Q: What does DFT-LDA give for VPtSi (space group F-43m) (on the lattice of VCoSi)?
A: The net magnetic moment is 0.0 μB/atom.

Task: estimate the GFN1-xTB (tight binding) result for trigonal NbSi3C4 (space group P3m1, no. 156).
Answer: lowest optical phonon at the zone centre (negative if imaginary) 86.39 cm⁻¹

Q: What does PET-OMat-S (machine-learned potential) give for cubic InNiPtMn (space group F-43m, no. 216)?
A: The lowest optical phonon at the zone centre (negative if imaginary) is 100.1 cm⁻¹.

In the lab, AlKSiO4 (P63) shows a = 5.16, c = 8.703 Å (kalsilite, hexagonal) and a density of 2.6 g/cm³ (kalsilite).
Q: What does GGA-PBE give for kalsilite (AlKSiO4) (space group P6_3, no. 173)?
A: The lattice constant a is 5.229 Å, the lattice constant c is 8.860 Å, the density is 2.503 g/cm³ and the mean distance to the nearest neighbour is 1.846 Å.

Q: What does GGA-PBE give for tetragonal CuMn5Sb2 (space group I4/mcm, no. 140)?
A: The net magnetic moment is 1.9 μB/atom.

Task: estimate the DFT-LDA result for orthorhombic TaTiSiGe (space group Pmmm, no. 47) (remark: doubtful: it includes the strain energy of another functional's geometry).
Answer: formation energy -0.4 eV/atom

Q: What does GGA-PBEsol give for trigonal ordered W0.5Mo0.5N (space group P3m1, no. 156)?
A: The formation energy is -0.5 eV/atom.

Q: What does PBE+U give for SrInCrF6 (space group P-31c)?
A: The volume is 17 Å³/atom.

Q: What does DFT-LDA give for rhombohedral PtPdS2 (space group R3m, no. 160)?
A: The formation energy is -0.3 eV/atom.

Task: estimate the GGA-PBE result for rhombohedral ordered Mg0.5Zn0.5O (space group R-3m, no. 166) (ordered R-3m structure with 50% unlike-atom pairs).
Answer: lattice constant a 3.042 Å, lattice constant c 29.62 Å, density 5.108 g/cm³ and mean distance to the nearest neighbour 2.134 Å

Task: estimate the GGA-PBE result for B2 AlNi (4 GPa).
Answer: density of states within about 0.2 eV of the Fermi level 0.403 states/eV per atom and mean Fermi velocity 7.462 10⁵ m/s

Q: What does r2SCAN meta-GGA give for hexagonal V4HfC3 (space group P6_3/mmc, no. 194) (5 GPa)?
A: The lattice constant a is 2.922 Å, the lattice constant c is 23.67 Å, the density is 7.937 g/cm³, the mean distance to the nearest neighbour is 2.140 Å, the shortest distance from C to its first shell of neighbours is 1.992 Å and the longest distance from C to its first shell of neighbours is 2.081 Å.